First-principles data

Formula  Symmetry  Functional  a-axis lattice constant [angstrom]  c-axis length [angstrom]  experiment
Hf3Ge2  P4/mbm  optB86b-vdW  7.108  3.674  a = 7.06, c = 3.72 Å (U3Si2 type)
alpha-samarium metal  R3̄m  r²SCAN  3.680  26.449  a = 3.629, c = 26.2 Å (hexagonal axes, X-ray diffraction)